DFT results

Q: What does r2SCAN meta-GGA give for a (0001)-oriented surface of trigonal Yb2O2Se (ytterbium oxide selenide) in #164 (O-terminated, with Yb beneath)?
A: The direction-averaged surface stress (tensile positive) is 4.3 N/m.

Task: estimate the r²SCAN+rVV10 with HSE06 band edges result for the Sb_Sn defect in tetragonal AgCuZnSnTe4 in #82 (under the most favorable growth conditions for the defect).
Answer: defect formation energy ΔHD,q (q = +1, EF = EV) 0.54 eV, defect formation energy ΔHD,q (q = 0, EF = EV) 0.68 eV and defect formation energy ΔHD,q (q = -1, EF = EV) 1.24 eV

Task: estimate the r²SCAN+rVV10 with HSE06 band edges result for the Te_Sb defect in wurtzite indium monoantimonide.
Answer: donor level (+/0) above Ev 0.37 eV and donor level (+/0) below Ec 0.00 eV
Measurements on InSb (F-43m) find a defect level below the conduction band of 1 meV (for Te, shallow donor, approximate) and a defect level below the conduction band of 0.6 meV, or 0.0006 eV (for Te, donor, Sb site).

Q: What does r²SCAN with HSE06 band edges give for interstitial H in Li3BS3 in Pnma?
A: The transition level (+/-) above Ev is 1.88 eV and the transition level (+/-) below Ec is 2.25 eV.

Task: estimate the HSE06 hybrid DFT result for a random alloy of MoSe1.767Te0.233 in P63/mmc.
Answer: band gap from the valence band maximum to the conduction band edge at K 1.55 eV

Task: estimate the r2SCAN meta-GGA result for an Y_Hf-Ti_Hf pair in zircon-type hafnium(IV) silicate.
Answer: double acceptor level (-/2-) above Ev 3.74 eV and triple acceptor level (2-/3-) above Ev 5.89 eV

Task: estimate the r2SCAN meta-GGA result for hexagonal NaNbS2(0001) in #194 (terminated by a half-occupied layer of Na, with S beneath) (remark: The ionisation energy lies outside the usual range, so it may be wrong).
Answer: specific surface energy 0.78 J/m2

Q: What does HSE06 hybrid DFT give for the Li_Zn defect in zinc orthosilicate-III in #62 (remark: further charges may be stable)?
A: The acceptor level (0/-) above Ev is 0.76 eV and the acceptor level (0/-) below Ec is 3.95 eV.

Q: What does r²SCAN+rVV10 give for a self-trapped electron in K2GeAs2 in Ibam (remark: no self-trapped carrier was found)?
A: The trapping energy is 0.00 eV.

Task: estimate the r2SCAN meta-GGA result for monoclinic Cu2Nb8O21(010) in #12 (terminated by a half-occupied layer of Cu, with 6 O beneath, from the bulk band edges).
Answer: electron affinity χ 4.86 eV

Task: estimate the r2SCAN meta-GGA result for a statistically disordered mixed crystal of Gd0.25Sc0.75AlO3 in #62.
Answer: mean magnitude of ms(Gd) inside atomic spheres 6.82 Bohr magnetons

Q: What does r²SCAN+U give for cubic Sr2NiTeO6(110) in #225 (terminated by 2 O, with Sr2NiTeO2 beneath)?
A: The surface relaxation Δz of the outer O atoms (relative to the slab center, outward positive) is -0.15 Å.

Task: estimate the HSE06 hybrid DFT result for CrSbS3 in P21/m.
Answer: theoretical Eg (monolayer) 1.19 eV

Task: estimate the HSE06 hybrid DFT result for the H_i defect in tetragonal CuHg2AlS4 in #82.
Answer: donor level (+/0) above Ev 1.33 eV and donor level (+/0) below Ec 0.00 eV

Task: estimate the r²SCAN with HSE06 band edges result for the Sn_In defect in hexagonal In3PO4 in #173.
Answer: number of unpaired spins in charge state +1 0.00, number of unpaired spins in charge state 0 1 and number of unpaired spins in charge state -1 0.00

Q: What does HSE06 hybrid DFT give for a (001)-oriented surface of monoclinic BiS2 (bismuth disulfide) in #12 (S-terminated, with Bi, S and S beneath, from the bulk band edges)?
A: The E_vac − E_VBM is 5.47 eV.